Crystal, Symmetry, System, Theory, Result
MgTiSb2O8, Cmm2, "temperature: 300, grain: 20", "Boltzmann equation in PET-MAD, on a structure that the potential relaxed and DFT didn't", "relative coherence contribution to the lattice thermal conductivity at 300 K (BTE, machine-learned potential) 1.69 %; proportion of heat-carrying phonon scattering due to 4-phonon interactions at 300 K (Peierls-Boltzmann equation, machine-learning force field) 2.9 %; thermal-conductivity-weighted median phonon mean free path at 300 K from the BTE with a machine-learning interatomic potential 71.0 nm; κph(300 K) along a from Boltzmann transport with a machine-learned force field 14.37 W/mK; lattice thermal conductivity along the b axis at 300 K from the Boltzmann transport equation with a machine-learning potential 22.65 W/mK; c-axis lattice thermal conductivity at 300 K from the Boltzmann transport equation with a machine-learned potential 20.76 W/mK"
1T-GeS2, -, -, DD-r²SCANH with spin-orbit coupling, DD-r²SCANH Eg(min. direct) − Eg(fundamental) 0.61 eV